Calculated properties

Q: What does r2SCAN+rVV10 give for a (001)-oriented surface of AlLa2Sb4 (space group P-4m2, #115) (terminated by half a layer of Al over Sb)?
A: The scalar surface stress ½ Tr f (positive if tensile) is 0.3 N/m.

Q: What does r²SCAN give for neutral V(Fe) in Fe4P2Sc (space group P42/mnm, #136) (Fe-rich)?
A: The E_form is 1.13 eV.

Q: What does r2SCAN with HSE06 band edges give for V(O) in β-La2O6W (space group P212121, #19) (site 4a at 0.17 0.3 0.25) (remark: further charges may be stable)?
A: The zero-phonon line energy E_ZPL for capture of a hole by the defect with charge +1 is 3.91 eV, the Franck-Condon shift dFC for capture of a hole by a center of charge +1 is 1.33 eV, the mean energy of the phonons coupled to hole capture by a centre of charge +1 is 60 meV, the lower-bound estimate of the Huang–Rhys parameter S for hole trapping in charge state +1 is 22.4, the classical NMP hole-capture barrier (initial charge state +1) is 1.24 eV and the emission maximum assuming radiative hole capture by a center of charge +1 is 2.57 eV.

Q: What does r²SCAN give for the (001) surface of TiTa3B4 (space group Pmm2) (ending in Ta over B, B, Ta and Ta)?
A: The workfunction is 4.27 eV.

Q: What does HSE give for Hf on Al's site next to Zr on Al's site in α-Al2O3 (space group R-3c) (remark: some electrons of Hf_Al–Zr_Al(-3) may be the host's own)?
A: The E(2−/3−) - E_VBM is 8.03 eV and the E_CBM - E(2−/3−) is 0.08 eV.

Q: What does r2SCAN with HSE06 band edges give for C(P) in chalcopyrite-type zinc tin phosphide (in the growth that favours it most)?
A: The defect formation energy with EF halfway between the VBM and CBM is 2.26 eV.

Q: What does r2SCAN+U give for a (01-12)-oriented surface of Ba3O9Ta2V (space group P-3m1, #164) (terminated by half a layer of O over BaTaO, from the bulk band edges)?
A: The EA is 1.67 eV.

Q: What does r2SCAN+U give for a random alloy of Sr2V0.125Sn0.875O4 (space group I4/mmm)?
A: The E_form is -2.76 eV atom⁻¹.